First-principles data

Q: What does HSE give for the Ni<sub>Pd</sub> defect (site 2 of 3) in rhombohedral RhPd<sub>3</sub>Te<sub>6</sub> [No. 146] (1 in every 12 substituted)?
A: The substitutional energy is 0.54 eV.

Q: What does r²SCAN give for the Ag<sub>In</sub> defect (11-fold site) in hexagonal BaAu<sub>4</sub>In<sub>6</sub> [No. 187] (1 in every 18 substituted) (remark: doubtful)?
A: The substitutional energy is 0.13 eV.